Computed values

hexagonal molybdenum thallium telluride Mo3TlTe3 in P6_3/m, Zn atom occupying a Tl lattice site (ZnTl), substitution level 1/4 by TPSS (remark: doubtful: it includes the strain energy of another functional's geometry) -> substitutional energy 1.1 eV
monoclinic titanium tin selenide TiSnSe4 in P2/m, Bi atom occupying a Se lattice site (BiSe) (next to 1 Sn and 2 Ti), substitution level 1/16 by r²SCAN (remark: doubtful: it includes the strain energy of another functional's geometry) -> substitutional energy 0.4 eV
hawleyite (cadmium(II) sulfide), Cl atom occupying a S lattice site (ClS), substitution level 1/16 by AM05 -> substitutional energy 0.6 eV
wurtzite SiGe in P6_3mc, Bi atom occupying a Ge lattice site (BiGe), substitution level 1/18 by PET-OMAD-S (machine-learned potential) -> substitutional energy 1.3 eV
trigonal Mg3O2Se in P-3m1, F atom occupying an O lattice site (FO), substitution level 1/8 by SevenNet-0 (machine-learned potential) -> substitutional energy 0.9 eV
monoclinic BaGa4Se7 (BGSe) in Pc, I atom occupying a Se lattice site (ISe) (site 7 of 7), substitution level 1/14 by GGA-PBEsol (remark: doubtful) -> substitutional energy 1.2 eV
Cd2Zn2S3Se in P3m1, N substituting for S (site 2 of 3), 1 in 12 by MACE-MPA-0 (machine-learned potential) -> substitutional energy 3.0 eV
monoclinic tin germanide Sn2Ge3 in Cm, In atom occupying a Ge lattice site (InGe) (site 6 of 6), substitution level 1/18 by GGA-PBEsol -> substitutional energy 0.4 eV
rhombohedral lead zinc sulfide PbZnS2 in R3m, As atom occupying a S lattice site (AsS) (3-fold site), substitution level 1/14 by rev-vdW-DF2 -> substitutional energy 2.2 eV
monoclinic TiSn3S4Se4 in Cm, Br atom occupying a S lattice site (BrS) (site 2 of 3), substitution level 1/8 by SCAN (remark: doubtful: it includes the strain energy of another functional's geometry) -> substitutional energy -0.7 eV
cubic Laves phase ZrZn2, Y atom occupying a Zr lattice site (YZr), substitution level 1/8 by DFT-LDA (remark: doubtful: it includes the strain energy of another functional's geometry) -> substitutional energy 0.2 eV
monoclinic titanium platinum silicide Ti7PtSi8 in Pm, Al atom occupying a Si lattice site (AlSi) (site 1 of 8), substitution level 1/16 by PET-OMAD-S (machine-learned potential) -> substitutional energy 0.4 eV
w-boron nitride in P6_3mc, Si atom occupying a N lattice site (SiN), substitution level 1/18 by PBE+D3(BJ) (remark: doubtful: it includes the strain energy of another functional's geometry) -> substitutional energy 10.9 eV
orthorhombic hafnium zirconium oxide Hf3ZrO8 in Pmm2, In atom occupying a Hf lattice site (InHf) (site 2 of 2), substitution level 1/6 by GGA-PBEsol (remark: doubtful) -> substitutional energy 8.3 eV
rhombohedral tantalum niobium carbide TaNbC2 in R-3m, Mn atom occupying a Ta lattice site (MnTa), substitution level 1/7 by r²SCAN -> substitutional energy 2.1 eV
monoclinic zirconium titanium silicide ZrTi3Si4 in Pm, Na atom occupying a Zr lattice site (NaZr), (100) biaxial strain ε∥ = -2.4% (ordered-cell indexing), 1 of 4 sublattice sites by r2SCAN+D3(BJ) (remark: doubtful: it includes the strain energy of another functional's geometry) -> substitutional energy 3.6 eV